Calculated properties

crystal	case	theory	remark	net Rh atom uptake per ALD cycle at 100 °C [atoms/nm²]	net Rh atom uptake per ALD cycle at 200 °C [atoms/nm²]	net Rh atom uptake per ALD cycle at 300 °C [atoms/nm²]	net Rh atom uptake per ALD cycle at 400 °C [atoms/nm²]
Rh(acac)(cod)/Al(CH3)3 thermal ALD process for Rh on Rh(100)	doses: 10 Pa for 2 s then 100 Pa for 10 s, with 5 s purges, acac: acetylacetonate, cod: 1,5-cyclooctadiene	a mean-field microkinetic model on RPBE//rev-vdW-DF2 (worse than guessing on published processes)	this model missed its lab check; the model has no sink for the precursor's carbon, so any that stays limits growth; no growth of Rh, with solid C favoured; that may be false, as this functional puts deposition too far uphill	0.00	0.00	0.00	0.00